Calculated properties

Calculations on the reaction CH2CHCHCH2O* + O* → CH2CHCHCHO* + OH* on Rh(211) with rev-vdW-DF2 yield a C–H distance in the transition state, breaking bond of 1.38 Å, a dTS(H-O), forming bond of 1.22 Å, a magnitude of the imaginary vibrational wavenumber at the saddle point, slab kept rigid of 1411 cm^-1, a q_Bader(ads) at the TS of -0.99 e and a ΔE_ZPE‡ for the forward reaction of -0.19 eV.

With r2SCAN+rVV10, we obtain for a free-standing (001) film of 2 cation layers cut from tetragonal (P42/nmc) ZrO2 (indexed on a 3.6 × 3.6 × 5.2 Å cell, with 2 × (O replaced by 2 F) on each face per 26 Å² cell) (remark: not checked against measurements; the film left that phase as it relaxed, and what it became depends on the search) a cation layer 1 effective coordination number (layers numbered from the surface, mean of top and bottom) of 6.9.

With r2SCAN-D4//ωB97X-D3(BJ), we obtain for gaseous YI3 (name: yttrium triiodide) (remark: not checked against measurements) a vertical IP of 8.96 eV, an adiabatic IE of 8.85 eV and an AEA of 1.95 eV.

Calculations on the reaction Si-N + H2S → Si-SH + H-N of one molecule with one Si-N bond in amorphous Si3N4 (at one 1.74 Å bond picked as typical, with the attacked Si bonded to 4 N, and the leaving N to 3 Si at angles of 109° and 130° to the bond, with the molecule beside it, before it reacts) with r2SCAN+rVV10 (remark: a learned potential made the glass; other bonds change too) yield a Si–N distance (attacked atom to leaving atom) of 1.73 Å, a separation between the Si under attack and the incoming molecule's S of 3.03 Å, an internuclear distance r from the transferred H to the S of the attacking molecule of 1.34 Å and a distance of the transferred hydrogen atom from the leaving nitrogen atom of 2.48 Å.

Calculations on interstitial Mg in α-Al2O3 (R-3c) (charge +2) with HSE06 yield a Mg self-force constant along the softest principal axis of 19.3 eV/Å², an on-site IFC of Mg (intermediate axis) of 19.3 eV/Å² and a Mg self-force constant along the stiffest principal axis of 36.5 eV/Å².

Calculations on interstitial C in monoclinic HfO2 (P21/c) (net spin 1 μB at charge +3 and 0 μB at charge +2, in a metastable form at charge +3) with HSE06 (remark: one charge is never the lowest (negative U); the host also self-traps holes; such energies were too low in their lab check) yield an E_abs for hole photoemission to the valence band from q = +3 (vertical) of 2.44 eV.

With a collision-limit estimate on CCSD(T)//PBE0-D3(BJ), we obtain for the gas-phase reaction Si(CH2Ph)(NMe2)3 → Si(NMe2)3 + CH2Ph (remark: not checked against measurements) a log10(k∞,max/s⁻¹) at 200 °C of -16.4, a log10(k∞,max/s⁻¹) at 300 °C of -9.9 and a log10(k∞,max/s⁻¹) at 400 °C of -5.3.

Calculations on hydrolytic Si–N scission by liquid H2O in a Si(NH2)2F-NHSiH3 cluster representing silicon nitride (+3 explicit H2O, pure H2O, associative) with PBE0-D3(BJ)/SMD//B3LYP-D4 (remark: this method missed its lab check; in ωB97M-V/SMD it lies below a neighboring minimum, so is no barrier from that side) yield a ΔG_TS4 relative to the sum of the isolated reactants (H transfer, T = 25 °C) of 16.3 kJ mol⁻¹.

Calculations on threefold-coordinated Si atom bonded to two Si and one O, close to the interface of HfO2/SiO2 on Si(001) (0.5 Å into the Si from interface 4, the lower (001) face of Si against SiO2, total charge -1, reaction: Si-H + H in a bond of the channel → bare Si + H2) with r2SCAN + transition-state theory with a kT/h prefactor (remark: one path at one site in one model; the bonds that change differ from those named; the products have a lower arrangement; the same calculation in HSE06 missed its lab check) yield a log10(k_rev/s⁻¹) with zero-point energy correction at 125 °C of 5.9 and a log10(k_rev/s⁻¹) with zero-point energy correction at 400 °C of 9.0.

Calculations on the gas-phase reaction HfI4 + cyclo[OSiH2OSiH2OSiH2OSiH2] → Hf(OSiH2OSiH2OSiH2OSiH2I)I3 (second reactant: a molecular model of a siloxane ring of four Si; surface modeled: silica) with transition-state theory with Eckart tunneling on PW6B95-D3(BJ)//ωB97X-D3(BJ) (remark: not checked against measurements; another of the model's groups binds in the highest saddle, which may lie too low) yield a common logarithm of the high-pressure limiting rate coefficient in cm³ molecule⁻¹ s⁻¹ at 100 °C of -19.3, a common logarithm of the high-pressure limiting rate coefficient in cm³ molecule⁻¹ s⁻¹ at 200 °C of -18.6, a common logarithm of the high-pressure limiting rate coefficient in cm³ molecule⁻¹ s⁻¹ at 300 °C of -18.1 and a common logarithm of the high-pressure limiting rate coefficient in cm³ molecule⁻¹ s⁻¹ at 400 °C of -17.7.

With (RPA+rSE)@PBEsol//r2SCAN+rVV10, we obtain for the reaction HF(g) → HF(surface, split or whole) on OH-terminated α-quartz SiO2(0001) (9.7 geminal OH per nm²) after uptake of 0.7 HF per nm² (1.44 nm² slab cell) (remark: not checked against measurements) a mean differential reaction energy over the range from zero to this coverage of -0.71 eV.

Calculations on an interstitial molybdenum atom in anatase TiO2 (I4_1/amd, No. 141) with HSE06 (remark: this charge state isn't settled) yield a shortest Mo–O bond length, q = +6 of 1.75 Å, a shortest Mo–O bond length, q = +5 of 1.75 Å, a shortest Mo–O bond length, q = +4 of 1.88 Å, a shortest Mo–O bond length, q = +3 of 1.89 Å and a shortest Mo–O bond length, q = +2 of 1.95 Å.

Calculations on the gas-phase reaction As(OtBu)3 + NH3 → As(NH2)(OtBu)2 + tBuOH with transition-state theory on PBE0-D3(BJ) (remark: not checked against measurements; the barrier from the reactants' complex may be much higher) yield a lg(k′/s⁻¹) at 200 °C and 100 Pa coreactant partial pressure, pseudo-first-order of -14.0, a lg(k′/s⁻¹) at 300 °C and 100 Pa coreactant partial pressure, pseudo-first-order of -11.2 and a lg(k′/s⁻¹) at 400 °C and 100 Pa coreactant partial pressure, pseudo-first-order of -9.2.

Calculations on a C atom (bonded to 2 H, N and C; one of 2 alike) of intact adsorbed HNEt2 on bare (100)-oriented silicon surface with asymmetric dimers in a primitive (2×2) pattern (surface concentration Γ = 0.85 nm⁻²) with HSE06 ΔSCF on r2SCAN+rVV10 geometries (remark: not checked against measurements) yield a core-level C 1s binding-energy shift (relative to C bonded to 2 H, N and C in gaseous HNEt2) of 0.25 eV.

With PBE0-D3(BJ)/SMD//B3LYP-D4, we obtain for the aqueous cleavage of the B-O bond of B(OH)2-OH by H2O2 (keeping its O-O bond) (3 added explicit waters, c(etchant) = 1 mol/L, along the associative path) (remark: this method missed its lab check; in ωB97M-V/SMD it lies below a neighboring minimum, so is no barrier from that side) a first transition-state free energy with respect to infinitely separated reactants (boron–oxygen bond formation and hydrogen transfer, 25 °C) of 56.2 kJ mol⁻¹ and a TS2 free energy referenced to the free reactants (H-transfer step, T = 25 °C) of 48.7 kJ mol⁻¹.

Calculations on a surface Ru atom (bonded to 9 Ru, and to N of the adsorbate; 1.1 Å below the adsorbate-free surface's top heavy atom) beside intact adsorbed imidazole on Ru(0001) surface with a 1/4 ML p(2×2) oxygen adlayer in hcp hollow sites (surface concentration Γ = 0.99 nm⁻²) with r2SCAN on r2SCAN+rVV10 geometries yield a ground-state QTAIM charge of Ru of 0.16 e and an atoms-in-molecules (AIM) charge on Ru with the core vacancy present and its charge counted of -0.14 e.

Calculations on polar orthorhombic (Pca21) Hf0.5Zr0.5O2 with Y on 6.25% of the cation sites, Ga on 6.25% of the cation sites and compensating vacancies on 3.12% of the O sites (stress-free, one quasi-random Hf14Zr14Y2Ga2O62 cell) with r2SCAN+rVV10 yield a mass density of 7.823 g/cc and an effective frequency of the polar lattice vibrations of 290 cm^-1.

Calculations on NEt3 adsorbed on bare Mo(110) (coverage 0.89 per nm², intact) with r2SCAN+rVV10 yield a surface distortion energy of 0.10 eV, an adsorbate strain energy (distortion/interaction analysis) of 0.26 eV, an interaction energy between the deformed adsorbate and the deformed surface of -1.72 eV and a change in nonlocal dispersion energy on adsorption of -0.70 eV.

With PBEsol on r2SCAN geometries, we obtain for Pt substituting for W in amorphous W2N (mean across local environments, one per site) (remark: not checked against measurements; a learned potential made the glass; some hops end in hardly any well; some hops differ from the host atom's; sites were chosen for an easy hop of the host's atom) an activation energy of the vacancy hop relative to that of W itself (difference in barriers minus vacancy binding) of -0.59 eV.

With optB88-vdW//rev-vdW-DF2, we obtain for the reaction IrO* → Ir* + O* on Ir(111) (remark: this method puts whole depositions too far uphill) an energy of reaction with all species adsorbed separately of 0.98 eV.

With r2SCAN on r2SCAN+rVV10 geometries, we obtain for a C atom (in C3H9Si; bonded to 3 H and Si; one of 3 alike) of the adsorbed product of the step S-H* + SiMe3(NMe2) → S-SiMe3* + HNMe2 on zinc-blende ZnS(110), with one H2S for each top Zn, a third of them split into SH and H (coverage 0.82 per nm²) (remark: the surface is metastable, as it has a lower form; the product may have lower forms) a ground-state QTAIM charge of C of -0.74 e, an atoms-in-molecules (AIM) charge on C with the core vacancy present and its charge counted of -1.42 e, a change in adsorbate Bader electron population from the ground state to the core-hole state (overestimates electron transfer) of 0.13 and an initial-state C 1s CLS range over like atoms (max − min) of 0.22 eV.

Calculations on a surface N atom (bonded to 3 H and Al; donating an H bond to F, donating an H bond to N; 0.1 Å above the adsorbate-free surface's top heavy atom) beside reacted HF (split into F (with no bond to the surface) and H (on N)) on AlN(10-10) with one NH2 adsorbed at each top-layer Al site and one H at each top-layer N site (surface concentration Γ = 1.08 nm⁻²) with HSE06 ΔSCF on r2SCAN+rVV10 geometries (remark: its lab check passed, but had no case like this; other products may be lower) yield a N 1s binding energy (referenced to the vacuum level of the adsorbate-free surface, calibrated to one measured line) of 403.90 eV and a N 1s binding energy shift relative to the substrate peak of 2.96 eV.

With CCSD(T)//ωB97X-D3(BJ), we obtain for the gas-phase DI channel e⁻ + WH2Cl4 → 2e⁻ + WH2Cl3⁺ + Cl (remark: not checked against measurements) a thermochemical threshold at 0 K of 10.89 eV.

Calculations on the aqueous oxidation of the Si-H bond of Si(OSiH3)3-H (a cluster model of silicon's native oxide) by H2O2 (3 further explicit waters, etchant at 1 mol/L, multistep oxidation) with DLPNO-CCSD(T)/CBS//B3LYP-D4 plus ωB97M-V/SMD solvation (remark: this method missed its lab check; in ωB97M-V/SMD it lies below a neighboring minimum, so is no barrier from that side) yield a G_rel of the 1st TS (Si–O formation with 2-fold H transfer, 25 °C, separated reactants as reference) of 98.2 kJ mol⁻¹.

With rev-vdW-DF2, we obtain for *CH2CH2OH → *CH2CHOH + *H over Pt(111) a C–H distance in the transition state, breaking bond of 1.65 Å, a magnitude of the imaginary vibrational wavenumber at the saddle point, slab kept rigid of 570 cm^-1, a q_Bader(ads) at the TS of 0.28 e and a ΔE_ZPE‡ for the forward reaction of -0.19 eV.

With scalar-relativistic r2SCAN, we obtain for a two-atom system of uncharged Be and Ar in free space (lowest-energy spin-unrestricted solution found) a N↑ − N↓ at 0.7 Å separation of 2, a N↑ − N↓ at 0.8 Å separation of 0.00, a N↑ − N↓ at 0.9 Å separation of 0.00, a N↑ − N↓ at 1 Å separation of 0.00, a N↑ − N↓ at 1.1 Å separation of 0.00 and a N↑ − N↓ at 1.2 Å separation of 0.00.

Calculations on an O atom (bonded to 2 Si at 1.61 to 1.68 Å with an angle of 148°; 3.4 Å from the defect's centre; 0.5 Å into the amorphous SiO2 from the interface) at a Si dangling bond (backed by three Si, a centre of the Pb family) (charge -1; 0.6 Å into the Si from the interface) in a stack of nitrided SiO2 on (110) silicon with PBEsol ΔSCF on HSE06 geometries (remark: atoms' shifts narrowly missed their lab check; one small model of the interface) yield a core-level shift (CLS) of O 1s from its mean binding energy inside the pristine (defect-free) amorphous SiO2 of -1.19 eV, an O 1s core-level shift in the initial-state approximation, relative to the average for atoms inside the amorphous SiO2 in the absence of the defect of -0.21 eV and an O 1s binding energy shift arising from final-state effects, relative to the average line inside the amorphous SiO2 in the absence of the defect of -0.98 eV.

Calculations on a Zn atom (bonded to 4 O; 3.08 Å from the defect) at an O vacancy (charge +2; the missing O was bonded to 1 In, 1 Ga and 2 Zn; nearest metals Zn at 1.8 Å, In at 2.1 Å, Zn at 2.5 Å, Ga at 2.7 Å and Zn at 3.1 Å) in amorphous In-Ga-Zn oxide (In:Ga:Zn = 2:1:3) with r2SCAN (remark: such values missed their lab check; a learned potential made the glass; includes a lasting rearrangement of the glass) yield a ⁶⁷Zn quadrupole coupling C_Q (eQV_zz/h) of 20.6 MHz and an asymmetry parameter η of the electric field gradient tensor of 0.62.

Calculations on a free-standing (101) slab of tetragonal (P42/nmc) HfO2 with 6 cation layers (hkl for a 3.6 × 3.6 × 5.2 Å cell, adsorbate-free, 2 Hf → Sc substitution + 1 O vacancy per 45 Å² cell, Sc in cation layer 1 from the surface) with r2SCAN+rVV10 (remark: not checked against measurements; includes the doped film's leaving its phase) yield a solution energy (taking up bixbyite Sc2O3 and giving off monoclinic HfO2) of -0.620 eV per Sc and an E_vac offset change vs. undoped film (dopant-side face − far face) of 1.97 eV.

Calculations on the gas-phase dissociation SnH2(py) → SnH(py) + H (py: pyridine) with CCSD(T)//ωB97X-D3(BJ) (remark: not checked against measurements) yield a BDE at 0 K of 2.72 eV.

With r2SCAN+rVV10//rev-vdW-DF2, we obtain for rhombohedral B13N2 (remark: not checked against measurements; has imaginary modes; its phonons are doubtful) a harmonic Gibbs free energy of formation at 200 °C from α-boron and N2 gas at 1 bar of -0.187 eV atom⁻¹, a harmonic Gibbs free energy of formation at 300 °C from α-boron and N2 gas at 1 bar of -0.177 eV atom⁻¹ and a harmonic Gibbs free energy of formation at 400 °C from α-boron and N2 gas at 1 bar of -0.167 eV atom⁻¹.

Calculations on an O atom (bonded to 3 In; to 3 In and 1 Zn without the defect; 2.99 Å from the defect) at an O vacancy holding one H (charge -1; as H on metal; the missing O was bonded to 4 In; nearest metals In at 1.9 Å, In at 2.2 Å, In at 2.3 Å, In at 2.7 Å and Zn at 2.9 Å) in non-crystalline In-Zn oxide of metal composition In:Zn = 1:2 with LAK on r2SCAN geometries (remark: such values missed their lab check; a learned potential made the glass; it may ionize in a larger cell; metals trap two of the electrons, and in HSE06 such forms are almost never as stable as charge +1) yield a ¹⁷O QCC (C_Q) of 2.48 MHz.